Simulation summary

Task: estimate the DFT (PBEsol) result for HfZrN (Cmmm) (1 + 1 superlattice).
Answer: mean separation ⟨d⟩ between zirconium and its 3 closest neighbors 2.247 Å